Simulation summary

r2SCAN shifted to the HSE06 gap predicts that orthorhombic SrCrU$_2$N$_5$ (space group Immm) has a refractive index at 589 nm for light polarized along a of 4.38, a real part of the refractive index for E ∥ b at 589 nm of 3.56 and a c-axis refractive index at 589 nm of 3.60.

r2SCAN+rVV10 gives C14H12INTe (space group P-1) an iodine electric field gradient (V$_{zz}$) of 45.9 ×10²¹ V/m², an iodine electric field gradient (EFG) asymmetry parameter of 0.09, a magnitude of the I quadrupole coupling constant of 763 MHz and a highest NQR transition frequency for I of 229 MHz.

r²SCAN predicts that monoclinic Sc$_4$Pt$_2$In$_5$ (space group P2/m) has a V/N of 21 Å³/atom.

r²SCAN gives orthorhombic ScPdGa$_2$ (space group Pnma) an Im ε$_{inter}$ at ħω = 0.5 eV of 39, an Im ε$_{inter}$ at ħω = 0.75 eV of 33, an Im ε$_{inter}$ at ħω = 1 eV of 30, an Im ε$_{inter}$ at ħω = 1.25 eV of 24, an Im ε$_{inter}$ at ħω = 1.5 eV of 22 and an Im ε$_{inter}$ at ħω = 2 eV of 26.

r²SCAN gives SrAuIn2 (space group P21/m) an average Bader volume per Sr atom of 21.5 Å3, an average Bader volume per Au atom of 28.8 Å3 and an average Bader volume per In atom of 30.1 Å3.

r²SCAN gives Sr3CaSn12 (space group P4/mmm) a C11 of 76.9 GPa, a C12 of 31.5 GPa, a C13 of 30.9 GPa, a C33 of 76.0 GPa, a C44 of 29.6 GPa and a C66 of 30.8 GPa.

r²SCAN gives tetragonal Sc$_2$Co$_5$SiB$_2$ (space group P4/mbm) a worst-axis resistivity scaling figure of merit ρ$_0$ × λ of 37.5 ×10⁻¹⁶ Ω m² and a transport spin polarization of 93 %.

r2SCAN+rVV10 gives beta-glycine (C2H5O2N) (space group P21) an E$_{hull}$ of 91 meV atom⁻¹, a cohesive energy of 4.40 eV atom⁻¹ and a ρ$_{calc}$ of 1.68 g cm⁻³.

r²SCAN gives CaLa2Ag2Al7 (space group R-3m) (remark: metallic, and in good metals electrons carry most of the heat) a bulk modulus divided by modulus of rigidity of 1.61, a v$_l$ of 5.31 km/s, a transverse sound velocity of 3.10 km/s, a Debye velocity of 3.44 km/s, a Debye temp. of 372 K and a minimal lattice thermal conductivity (k$_{min}$) of 0.84 W m-1 K-1.

r2SCAN+rVV10 gives C26H24N2NiO2S4 (space group P-1) a C11 of 17.3 GPa, a C12 of 8.1 GPa, a C13 of 10.7 GPa, a C22 of 18.6 GPa, a C23 of 12.0 GPa and a C33 of 23.0 GPa.

r2SCAN shifted to the HSE06 gap predicts that tetragonal Na$_4$ThMo$_4$O$_{16}$ (space group I4$_1$/a) has a long-wavelength index of refraction of 1.89, a high-frequency relative permittivity of 3.56, a real refractive index (589 nm) of 1.93, a long-wavelength birefringence of 0.012, a birefringence Δn at 589 nm of 0.012 and a V$_d$ of 30.

r²SCAN gives C15 EuRh$_2$ a modulus of rigidity (G) of 47.6 GPa, a Young's modulus E of 128 GPa, a Poisson's ratio of 0.34, a ρ$_{calc}$ of 10.9 g cm⁻³, an inverse volume compressibility of 137 GPa and a universal elastic anisotropy index of 0.19.